When UPdPt6 (space group P4/mmm) is calculated with DFT-r2SCAN, the plasma frequency is 3.62 eV, the r.m.s. Fermi speed is 3.42 ×10⁵ m/s, the resistivity–mean free path product (ρλ) is 14.3 ×10⁻¹⁶ Ω m², the minimum plasma frequency is 3.35 eV, the ω_p,max is 3.75 eV and the resistivity–mean free path product along the best axis is 13.8 ×10⁻¹⁶ Ω m².

When Y2Rh5Sb3 (space group Cmc21) is calculated with DFT-r2SCAN, the mean Bader atomic volume of yttrium is 14.8 Å³, the mean Bader atomic volume of rhodium is 20.0 Å³ and the mean Bader atomic volume of antimony is 20.6 Å³.

We ran r2SCAN+rVV10 on C10H8CoN2O6V2 (space group P-1) and found that its mean atomic volume is 11.0 A^3/atom.

We ran r2SCAN+rVV10 on Cs2NbSeS2 (space group C2/m) and found that its electron DOS mass m_de is 1.8 mₑ, its electron effective density of states (Nc) at 300 K is 6.1e+19 per cm³, its energy separation between the two lowest conduction bands is 0.43 eV, its effective mass of holes is 3.4 mₑ, its hole density-of-states effective mass is 6.0 mₑ and its effective density of states at the valence band edge at 300 K is 3.7e+20 per cm³.

We ran DFT-r2SCAN on Pd4CuAg3 (space group I4/mmm) and found that its d_NN(Pd–Ag) is 2.74 angstrom, its d_NN(Pd–Cu) is 2.74 angstrom and its first-neighbor distance r(Ag–Ag) is 2.79 angstrom.

When MgNiCm2O6 (space group R-3) is calculated with r2SCAN+U, the d_NN(Ni–O) is 1.87 angstrom, the d_NN(Mg–O) is 2.02 angstrom and the nearest-neighbour distance d(Cm–O) is 2.34 angstrom.

When ScGe3Te6 (space group P21/m) is calculated with r2SCAN+rVV10, the d_NN(Ge–Te) is 2.62 angstrom and the d_NN(Sc–Te) is 3.00 angstrom.

When AuSbS2 (space group C2/c) is calculated with r2SCAN+rVV10, the energy above the ground-state hull is 45 meV per atom, the cohesive energy (E_coh) is 3.37 eV atom⁻¹, the theoretical density is 6.35 g/cm3 and the formation energy with SOC is -0.159 eV atom⁻¹.

We ran r2SCAN+U on MgFe3(P2O7)2 (space group P21/c) and found that its d_NN(P–O) is 1.50 angstrom, its d_NN(Fe–O) is 2.01 angstrom and its d_NN(Mg–O) is 2.17 angstrom.

We ran DFT-r2SCAN on ErMo2Al4 (space group I4/mmm) and found that its lightness in the CIE L*a*b* color space is 75, its redness (a*) is 4, its b* (CIELAB color) is 2 and its C* (CIELAB color) is 5.

We ran DFT-r2SCAN on Ti3Mn4Ge4 (space group Immm) and found that its magnetic moment per atom is 0.85 μ_B/atom.

When HfCuAuAl (space group F-43m) is calculated with DFT-r2SCAN, the C11 is 175 GPa, the C12 is 143 GPa and the C44 is 53.2 GPa.

When La3Au2Zn (space group P4/mmm) is calculated with DFT-r2SCAN (remark: metallic, and in good metals electrons carry most of the heat), the B/G ratio is 2.75, the v_l is 3.19 km s⁻¹, the transverse speed of sound is 1.58 km s⁻¹, the Debye sound velocity v_D is 1.77 km s⁻¹, the Debye temperature T_D is 176 K and the κ_min is 0.40 W m-1 K-1.

When Ti3Rh5 (space group Pbam) is calculated with DFT-r2SCAN, the volume-normalized absorption cross section of a small nanosphere in water (400–700 nm) is 7.6 μm²/μm³ and the volume-normalized absorption cross section of a small nanosphere in water (700–1350 nm) is 3.5 μm²/μm³.

We ran DFT-r2SCAN on Zr2Pd9In (space group I4mm) and found that its worst-axis resistivity scaling figure of merit ρ_0 × λ is 36.2 ×10⁻¹⁶ Ω m².

When La5Mg4Ag (space group P4/mmm) is calculated with DFT-r2SCAN, the average Bader charge of La is 0.77 e, the average Bader charge of Mg is -0.60 e and the average Bader charge of Ag is -1.45 e.

We ran DFT-r2SCAN on NiRhSi (space group Pnma) and found that its ε′(633 nm) is 5.2 and its ε_2 at 633 nm is 22.

We ran DFT-r2SCAN on HfZr2Ga2 (space group P4/mbm) and found that its magnetic moment per atom is 0.21 μ_B/atom.

When AgCrSnSe2S2 (space group Imm2) is calculated with DFT-r2SCAN, the bulk modulus K is 70 GPa.

When C17H14Cu2I2NP (space group P-1) is calculated with r2SCAN+rVV10, the zz component of the N electric-field-gradient tensor in its principal axis system is -6.19 ×10²¹ V/m², the N-site field-gradient asymmetry parameter is 0.12, the modulus of the nitrogen nuclear quadrupole coupling e²Qq/h is 3.06 MHz, the highest N NQR frequency is 2.39 MHz, the zz component of the P electric-field-gradient tensor in its principal axis system is -9.71 ×10²¹ V/m² and the P-site field-gradient asymmetry parameter is 0.11.

We ran DFT-r2SCAN on K2NiFe(CN)6 (space group Fm-3m) and found that its electron DOS mass m_de is 8.6 mₑ, its electron effective density of states (Nc) at 300 K is 6.3e+20 per cm³, its energy difference from the first conduction band to the next with the same spin is 0.00 eV, its exchange splitting between the conduction band minima of the two spin channels is 0.99 eV, its effective mass of holes is 4.0 mₑ and its hole density-of-states effective mass is 15 mₑ.

When Rb2Pa2PuTe6 (space group C2/m) is calculated with r2SCAN+rVV10, the PDOS(E_F) of protactinium 6d orbitals per eV per atom of Pa is 0.26, the PDOS(E_F) of protactinium 5f orbitals per eV per atom of Pa is 1.23, the PDOS(E_F) of plutonium 6d orbitals per eV per atom of Pu is 0.14, the PDOS(E_F) of plutonium 5f orbitals per eV per atom of Pu is 2.34, the PDOS(E_F) of tellurium 5s orbitals per eV per atom of Te is 0.002 and the PDOS(E_F) of tellurium 5p orbitals per eV per atom of Te is 0.020.

When CsCr(SeO4)2 (space group P-3) is calculated with DFT-r2SCAN, the largest sphere-integrated spin magnetic moment is 2.41 Bohr magnetons.

When Ti2CoPt (space group P4/mmm) is calculated with DFT-r2SCAN, the average Bader charge of Ti is 1.36 e, the average Bader charge of Co is -1.31 e and the average Bader charge of Pt is -1.41 e.